We ran r2SCAN on CaAg$_{2}$Ga$_{6}$ [Immm] and found that its (ρλ)_max (worst transport axis) is 18.4 ×10⁻¹⁶ Ω m².
We ran r2SCAN+U+rVV10 on Na$_{5}$CrBr$_{8}$ [Cmmm] and found that its magnetic moment on the chromium atom is 2.94 μB.
We ran HSE06 on K$_{3}$Hg(NO$_{2}$)$_{4}$(NO$_{3}$) [Pnma] and found that its theoretical band-gap energy is 4.2 eV.
We ran r2SCAN on Ba$_{3}$Gd$_{2}$O$_{7}$ [I4/mmm] and found that its DOS at the Fermi level is 0.12 per eV per atom.
When Na2Si3O7 [P21/c] is calculated with r2SCAN, the DOS effective mass m$_{d}$* of the conduction band is 0.52 m_0, the effective conduction band density of states (300 K) is 9.3e+18 cm^-3, the ΔE to next CB is 1.28 eV, the effective hole mass for density of states calculations is 31 m_0, the effective density of states for holes at T = 300 K is 4.4e+21 cm^-3 and the energy spacing of the two uppermost valence bands is 0.00 eV.
We ran r2SCAN on CaTiSb(PO$_{4}$)$_{3}$ [R3c] and found that its principal EFG component V$_{zz}$ at the Ca site is -1.45 ×10²¹ V/m², its calcium electric field gradient (EFG) asymmetry parameter is 0.00, its absolute value of the nuclear quadrupole coupling constant of calcium is 1.43 MHz, its frequency of the uppermost Ca NQR line is 0.307 MHz, its principal EFG component V$_{zz}$ at the Ti site is -0.76 ×10²¹ V/m² and its titanium electric field gradient (EFG) asymmetry parameter is 0.00.
We ran r2SCAN+U on BiNi2SnO6 [R3] and found that its average volume per atom is 12 A^3/atom.
When Co$_{2}$TiIn [Fm-3m] is calculated with r2SCAN, the largest on-site spin moment (sphere-integrated) is 1.38 μB.
When RuRhPt2 [Cm] is calculated with r2SCAN, the DOS at the Fermi level is 1.03 per eV per atom.
We ran r2SCAN+rVV10 on BaAg$_{2}$SbAs [P4/nmm] and found that its λ$_{dip}$ (reflectance) is 620 nm and its dip reflectance is 26 %.
We ran r2SCAN+U on Na$_{3}$MnF$_{7}$ [Cm] and found that its average volume per atom is 13 A^3/atom.
When CaRhAs$_{2}$ [I4/mmm] is calculated with r2SCAN, the reflectivity (450 nm) is 51 %, the reflectivity (550 nm) is 49 %, the reflectivity (633 nm) is 53 % and the reflectivity (650 nm) is 56 %.
We ran r2SCAN+U on FeTiSbO$_{6}$ [P-31c] and found that its electron effective mass is 4.50 m_0.
We ran r2SCAN+rVV10 on C$_{12}$H$_{8}$N$_{2}$O$_{6}$U [Cc] and found that its Bader volume averaged over N sites is 13.2 Å3, its Bader volume averaged over H sites is 6.0 Å3, its Bader volume averaged over U sites is 15.0 Å3, its Bader volume averaged over C sites is 9.4 Å3 and its Bader volume averaged over O sites is 16.7 Å3.
When La3SiN [P4/mbm] is calculated with r2SCAN+rVV10, the absorptive part of the interband relative permittivity at 3 eV is 12 and the absorptive part of the interband relative permittivity at 5 eV is 6.8.
We ran r2SCAN on DyCuPb [P6$_{3}$/mmc] and found that its elastic constant C$_{11}$ is 156 GPa, its elastic constant C$_{12}$ is 71.5 GPa, its elastic constant C$_{13}$ is 47.7 GPa, its elastic constant C$_{33}$ is 88.0 GPa and its elastic constant C$_{44}$ is 51.1 GPa.
We ran HSE06 on NiCl$_{2}$·4H$_{2}$O [P2$_{1}$/c] and found that its theoretical smallest direct band-gap energy E$_{g}$,dir is 5.60 eV.
We ran r2SCAN+rVV10 on cubic MoF$_{6}$ and found that its minimum molybdenum–fluorine bond distance d$_{min}$ is 1.83 angstrom.
When SmMn2Ge2 [I4/mmm] is calculated with r2SCAN (remark: 4f moments left out), the log-log slope of magnetic moment versus volume is 0.64 and the modulus of hydrostatic compression is 84.0 GPa.
We ran r2SCAN on BaNi$_{3}$Ga$_{2}$ [C2/m] and found that its absorptive part of the interband relative permittivity at 0.5 eV is 68, its absorptive part of the interband relative permittivity at 0.75 eV is 38, its absorptive part of the interband relative permittivity at 1 eV is 28, its absorptive part of the interband relative permittivity at 1.25 eV is 22, its absorptive part of the interband relative permittivity at 1.5 eV is 18 and its absorptive part of the interband relative permittivity at 2 eV is 13.
When CsMg(NH)(NH$_{2}$) [Pnma] is calculated with r2SCAN, the energy spacing of the two uppermost valence bands is 0.00 eV.
We ran r2SCAN on La$_{3}$Cu$_{4}$Ga$_{7}$ [C2/m] and found that its per-atom electron population of the occupied La(5d) states is 2.3, its band center ε_5d − E$_{F}$ of occupied La states is -2.51 eV, its per-atom electron population of the occupied La(4f) states is 0.2, its band center ε_4f − E$_{F}$ of occupied La states is -1.70 eV, its per-atom electron population of the occupied Cu(3d) states is 9.7 and its band center ε_3d − E$_{F}$ of occupied Cu states is -3.09 eV.
When NiPdPt$_{2}$ [R-3m] is calculated with r2SCAN, the average volume per atom is 14 A^3/atom.
We ran r2SCAN+rVV10 on C$_{18}$H$_{14}$CuN$_{8}$ [P-1] and found that its DOS effective mass m$_{d}$* of the conduction band is 11 m_0, its effective conduction band density of states (300 K) is 9.4e+20 cm^-3, its energy separation to the next conduction band of the same spin is 0.96 eV, its energy of the opposite-spin conduction band minimum above the CBM is 1.00 eV, its effective mass of holes is 18 m_0 and its effective hole mass for density of states calculations is 9.3 m_0.
When YCu$_{2}$Si [Cmcm] is calculated with r2SCAN, the minimum copper–silicon bond distance d$_{min}$ is 2.46 angstrom and the minimum yttrium–silicon bond distance d$_{min}$ is 2.88 angstrom.
When Cs2RaAm2O7 [I4/mmm] is calculated with HSE06, the theoretical smallest direct band-gap energy E$_{g}$,dir is 2.77 eV.
When Na2Ba6Si4O15 [P21/c] is calculated with HSE06, the theoretical band-gap energy is 5.9 eV.
When Fe$_{2}$GaSi [P4/mmm] is calculated with r2SCAN, the Fe 3d projected DOS at the Fermi level (states/eV per Fe atom) is 1.28, the Ga 4s projected DOS at the Fermi level (states/eV per Ga atom) is 0.002, the Ga 4p projected DOS at the Fermi level (states/eV per Ga atom) is 0.092 and the Si 3p projected DOS at the Fermi level (states/eV per Si atom) is 0.073.
When C$_{24}$H$_{38}$N$_{6}$O$_{4}$P$_{2}$PdS$_{4}$ [P-1] is calculated with r2SCAN+rVV10, the per-atom electron population of the occupied C(2p) states is 2.8, the VBM-referenced center of mass of the occupied C 2p partial DOS is -5.20 eV, the per-atom electron population of the occupied P(3p) states is 1.4, the VBM-referenced center of mass of the occupied P 3p partial DOS is -6.97 eV, the per-atom electron population of the occupied O(2p) states is 4.6 and the VBM-referenced center of mass of the occupied O 2p partial DOS is -4.98 eV.
When NaTl2MnCl6 [I4/m] is calculated with r2SCAN + spin-orbit coupling, the magnetocrystalline anisotropy K is 0.27 MJ/m³, the E$_{MCA}$ is 0.42 meV per magnetic atom and the spin-only saturation magnetization μ₀M_s is 0.19 T.
We ran r2SCAN+rVV10 on C$_{11}$H$_{14}$ClNOS [P2$_{1}$] and found that its mean Bader effective charge Q$_{B}$ of C is 0.05 e, its mean Bader effective charge Q$_{B}$ of H is 0.05 e, its mean Bader effective charge Q$_{B}$ of O is -1.33 e, its mean Bader effective charge Q$_{B}$ of N is -1.38 e, its mean Bader effective charge Q$_{B}$ of S is 1.70 e and its mean Bader effective charge Q$_{B}$ of Cl is -0.25 e.
When CaZrSb$_{2}$ [R-3m] is calculated with r2SCAN+rVV10, the mean Bader effective charge Q$_{B}$ of Ca is 1.39 e, the mean Bader effective charge Q$_{B}$ of Zr is 1.61 e and the mean Bader effective charge Q$_{B}$ of Sb is -1.50 e.